Simulation summary

## intermetallic La<sub>2</sub>Cu<sub>7</sub>Ga<sub>3</sub> (space group P2/m)
DFT (r2SCAN) results
elastic constant (C11): 155 GPa
elastic constant (C12): 80.1 GPa
elastic constant (C13): 71.1 GPa
elastic constant (C22): 179 GPa
elastic constant (C23): 69.6 GPa
elastic constant (C33): 162 GPa